When Sr3Ga3Si2SbO14 [P321, no. 150] is calculated with PBEsol, the formation enthalpy is -2.57 eV/atom.

We ran RPA@r2SCAN on HfWMn4 [F-43m, no. 216] and found that its formation enthalpy is -0.12 eV/atom.